Computed values

Hf2TiSe2Te4 (C2/m, no. 12), freestanding sheet, 1 layer / vdW-DF3-opt2 / electronic density of states near the Fermi level (within about 0.2 eV) 0.297 states/eV per atom